Simulation summary

Crystal; Symmetry; Case; Theory; Remark; Result
AgPd2Ba2; C2/c; -; HSE12; -; density of states within about 0.2 eV of the Fermi energy 0.325 states/eV per atom
BaPtTeO6; P312; -; DFT (PBEsol); -; bulk modulus K 101 GPa
MnV5Si2; P-4m2; +1.5% uniaxial strain along [001]; DFT (r2SCAN); -; avg. transverse strain εT -0.295 %
NiPd3Fe2; C2/m; -; r2SCAN-L; -; calculated band gap 0.00 eV
Pb3ZnS3Se; R3m; -; hybrid DFT (HSE06); -; calculated band gap 0.42 eV
Cr5InS8; C2/m; -; DFT (r2SCAN); doubtful: it includes the strain energy of another functional's geometry; formation energy from the elements -0.95 eV atom⁻¹
Rh3Fe2Ge; P-3m1; -; DFT (r2SCAN); -; index of refraction n for 193 nm light 1.551
Cu3Ba2O5; Immm; -; SevenNet-0 (machine-learned potential); -; "Voigt–Reuss–Hill shear modulus 36.24 GPa; VRH Young's modulus 97.23 GPa; polycrystalline Poisson's ratio ν (Hill average) 0.342; longitudinal sound velocity vl (polycrystalline) 4.860 km s⁻¹; S-wave velocity of the polycrystalline material 2.384 km s⁻¹; θD from elastic constants 329.2 K"